Simulation summary

Crystal  Case  Theory  Remark  C_Q(⁶⁷Zn) [MHz]  Quadrupolar asymmetry
low-density amorphous structure of InGaZnO4 at 4.75 grams per cubic centimetre  Zn atom (neighbours O at 1.92 and 1.94 Å; H at 1.53 Å; nearest metal Zn at 2.87 Å; 1.53 Å from the defect) at an O vacancy holding one H (charge -1; as H on metal; the missing O was bonded to 2 In and 1 Zn; nearest metals In at 1.4 Å, In at 2.4 Å, Zn at 2.6 Å, Ga at 3.1 Å and In at 3.7 Å)  LAK on r²SCAN geometries  such values missed their lab check; a learned potential made the glass; metals trap two of the electrons, and in HSE06 such forms are almost never as stable as charge +1  52.0  0.60